First-principles data

LuCuSe2 [R-3m, no. 166] / DFT-HSE06 / formation energy -1.33 eV/atom
alpha-selenium dioxide / HSE06+D3(BJ) / formation energy -0.66 eV/atom [observed: formation enthalpy = -226.4 kJ/mol (298 K, rotating-bomb calorimetry)]
ordered ZnS0.2Se0.8 [I-4, no. 82] / r2SCAN+D3(BJ)-ATM / formation energy -0.87 eV/atom
HfWSi [Ima2, no. 46] / OFR2 / formation energy -0.43 eV/atom
LiSiNO [Pmmn, no. 59] / DFT (LDA) (remark: doubtful: it includes the strain energy of another functional's geometry) / formation energy -2.03 eV/atom
GaAlP2 [P2/m] / DFT-PBEsol / formation energy -0.28 eV/atom
Ni5Sn [Cmmm, no. 65] / DFT-PBEsol / formation energy -0.11 eV/atom
Co6ZnGaPb4 [P6/mmm] / PET-OMat-S (machine-learned potential) / formation energy 0.26 eV/atom
In4Al3N2Sb5 [R3m, no. 160] / DFT (LDA) (remark: doubtful: it includes the strain energy of another functional's geometry) / formation energy 0.10 eV/atom
Na3SeF [Pm-3m, no. 221] / GAM / formation energy -1.56 eV/atom
Ti2InSi [P4/mmm, no. 123] / MS1 / formation energy -0.38 eV/atom
LiZrPdIn [F-43m, no. 216] / SevenNet-l3i5 (machine-learned potential) / formation energy -0.56 eV/atom